CCHCHO* → CHCHC* + O* on Pt(111)
functional: rev-vdW-DF2
C–O distance in the transition state, breaking bond: 2.51 angstrom
rigid-slab imaginary frequency at the first-order saddle point, given as a positive number: 180 1/cm
net Bader charge on the adsorbate in the activated complex: -0.78 e
zero-point energy correction to the forward activation energy: -0.08 eV